{"compound": "La2AlSi2", "space_group": "P4/mbm", "system": "neutral La vacancy, 30-atom cell, from the pure elements", "method": "PET-OMAD-S (machine-learned potential)", "defect formation energy [eV]": 2.87}
{"compound": "Si4CGe3", "space_group": "C2", "system": "neutral C interstitial, 64-atom cell, from the pure elements", "method": "DFT (LDA)", "remark": "doubtful: it includes the strain energy of another functional's geometry", "defect formation energy [eV]": 2.63}
{"compound": "Mg2Cd2S3Se", "space_group": "Cm", "system": "neutral native magnesium interstitial (Mg_{i}), 32-site supercell, all Δμ = 0 relative to the elemental phases", "method": "r2SCAN+rVV10", "remark": "doubtful: it includes the strain energy of another functional's geometry", "defect formation energy [eV]": 1.18}
{"compound": "La2Ir3CuAl4", "space_group": "C222", "system": "neutral copper-on-lanthanum antisite defect (Cu_{La}), 30-site supercell, all Δμ = 0 relative to the elemental phases", "method": "DFT-PBEsol", "defect formation energy [eV]": 3.37}
{"compound": "PdAu", "space_group": "C2/m", "system": "neutral Au-on-Pd antisite, 36-atom cell, Au-rich", "method": "r2SCAN+SOC", "remark": "doubtful: it includes the strain energy of another functional's geometry", "defect formation energy [eV]": -0.25}
{"compound": "NaLiSiH6", "space_group": "P312", "system": "neutral sodium-on-silicon antisite defect (Na_{Si}), 72-site supercell, all Δμ = 0 relative to the elemental phases", "method": "DFT-HSE06", "remark": "doubtful: it includes the strain energy of another functional's geometry", "defect formation energy [eV]": 7.76}
{"compound": "Sn8Ge7Si", "space_group": "P3m1", "system": "neutral tin vacancy (V_{Sn}) (site 4 of 8), 48-site supercell, all Δμ = 0 relative to the elemental phases", "method": "DFT-PBEsol", "defect formation energy [eV]": 0.56}
{"compound": "ZnSn4", "space_group": "C2/c", "system": "neutral tin vacancy (V_{Sn}), 30-atom supercell, Sn-rich conditions", "method": "DFT-HSE06", "remark": "doubtful: it includes the strain energy of another functional's geometry", "defect formation energy [eV]": 0.17}
{"compound": "CsMg2Zn2As3", "space_group": "Pmmm", "system": "neutral magnesium vacancy (V_{Mg}), 32-site supercell, all Δμ = 0 relative to the elemental phases", "method": "r2SCAN+D3(BJ)-ATM", "defect formation energy [eV]": 3.06}
{"compound": "YMnCo4", "space_group": "F-43m", "system": "neutral yttrium vacancy (V_{Y}), 24-site supercell, all Δμ = 0 relative to the elemental phases", "method": "optPBE-vdW", "remark": "doubtful: it includes the strain energy of another functional's geometry", "defect formation energy [eV]": 3.47}
{"compound": "AgNi5Te8", "space_group": "I-4m2", "system": "neutral Ag-on-Ni antisite (4-fold site), 28-atom cell, from the pure elements", "method": "optB86b-vdW", "remark": "doubtful: it includes the strain energy of another functional's geometry", "defect formation energy [eV]": 0.34}
{"compound": "PtTeSe4", "system": "neutral selenium vacancy (V_{Se}) (next to 2 Pt and 1 Te) in a sheet, 36-site supercell, all Δμ = 0 relative to the elemental phases", "method": "DFT-PBEsol", "defect formation energy [eV]": 1.26}